Simulation summary

r2SCAN+rVV10 predicts that struvite-type RbMgPO4·6H2O has a density of 2.25 g/cm³.